{"formula": "Rb2BaCdF6", "sg": "P2_1/c", "xc": "r²SCAN", "average Bader charge of Rb [e]": 0.90, "average Bader charge of Ba [e]": 1.70, "average Bader charge of Cd [e]": 1.49, "average Bader charge of F [e]": -0.83}
{"formula": "TlGd2CuS4", "sg": "Cmcm", "xc": "r²SCAN", "average Bader charge of Tl [e]": 0.66, "average Bader charge of Gd [e]": 1.91, "average Bader charge of Cu [e]": 0.46, "average Bader charge of S [e]": -1.24}
{"formula": "Ta4AlC2As", "sg": "P-6m2", "xc": "r²SCAN", "average Bader charge of Ta [e]": 1.34, "average Bader charge of Al [e]": -0.18, "average Bader charge of C [e]": -2.01, "average Bader charge of As [e]": -1.17}
{"formula": "monoclinic LiV2(PO4)3", "xc": "r2SCAN+U", "average Bader charge of Li [e]": 0.91, "average Bader charge of V [e]": 2.35, "average Bader charge of P [e]": 3.91, "average Bader charge of O [e]": -1.44}
{"formula": "K3CeTa2O9", "sg": "P-3m1", "xc": "r²SCAN", "average Bader charge of K [e]": 0.85, "average Bader charge of Ce [e]": 2.40, "average Bader charge of Ta [e]": 3.02, "average Bader charge of O [e]": -1.22}
{"formula": "Eu(SeO3)Cl", "sg": "Pnma", "xc": "r²SCAN", "average Bader charge of Eu [e]": 2.16, "average Bader charge of Se [e]": 2.13, "average Bader charge of Cl [e]": -0.73, "average Bader charge of O [e]": -1.19}
{"formula": "AgSbH2F8", "sg": "P-1", "xc": "r2SCAN+rVV10", "average Bader charge of Ag [e]": 0.85, "average Bader charge of Sb [e]": 3.40, "average Bader charge of H [e]": 0.76, "average Bader charge of F [e]": -0.72}
{"formula": "C8H19ClGaN", "sg": "P-1", "xc": "r2SCAN+rVV10", "average Bader charge of N [e]": -1.26, "average Bader charge of H [e]": 0.01, "average Bader charge of Ga [e]": 1.47, "average Bader charge of C [e]": 0.03, "average Bader charge of Cl [e]": -0.65}
{"formula": "Bi2CrO6", "sg": "P4_2/mnm", "xc": "r²SCAN", "average Bader charge of Bi [e]": 2.40, "average Bader charge of Cr [e]": 1.95, "average Bader charge of O [e]": -1.12}
{"formula": "VMnNi6", "sg": "P4/mmm", "xc": "r²SCAN", "average Bader charge of V [e]": 1.17, "average Bader charge of Mn [e]": 0.70, "average Bader charge of Ni [e]": -0.31}
{"formula": "PbO", "sg": "Cmcm", "xc": "r2SCAN+rVV10", "average Bader charge of Pb [e]": 1.24, "average Bader charge of O [e]": -1.24}
{"formula": "C16H14Br2S2", "sg": "P1", "xc": "r2SCAN+rVV10", "average Bader charge of C [e]": -0.04, "average Bader charge of H [e]": 0.06, "average Bader charge of S [e]": -0.02, "average Bader charge of Br [e]": -0.10}